First-principles data

CaSe2 [C2/m] by r2SCAN → enthalpy of formation -1.38 eV/atom
AgBiBr2Cl4Fr2 [I4/mmm] by PBEsol → bulk modulus B 29 GPa